Computed values

| crystal | symmetry | method | total magnetic moment per atom [Bohr magnetons per atom] |
|---|---|---|---|
| CrMnP₂ | Pmn2₁, #31 | PBEsol | 0.32 |